{"compound": "yttrium oxide fluoride", "space_group": "Pnma, no. 62", "system": "(101) surface, Y termination above F, from the bulk band edges", "method": "r2SCAN", "electron affinity [eV]": 0.42}